Simulation summary

## Al₂B₃GaN₆ [No. 187]
HSE06 hybrid DFT results
theoretical minimum vertical band gap: 2.967 eV